Computed values

- Au2BaO2 (I4_1/amd): HSE calculated band gap 2.69 eV
- AgCu5Ni2 (C2/m), under biaxial strain of -2% in the (010) plane: GGA-PBEsol spin polarisation near the Fermi level -7.38 %, largest spin moment on one atom 0.116 μB, mean in-plane stress, positive in tension -5.574 GPa